Calculated properties

When Ag2Ba in P6/mmm is calculated with r²SCAN, the shear modulus G is 16.4 GPa, the E-modulus is 42.8 GPa, the lateral contraction ratio ν is 0.31, the D_calc is 6.57 g/cc, the inverse volume compressibility is 34.4 GPa and the universal elastic anisotropy index is 0.33.
When S3Ta in P2_1/m is calculated with r2SCAN+rVV10, the hyperbolic bandwidth is 1.39 eV and the mean interband ε″ (800–2500 nm) is 4.1.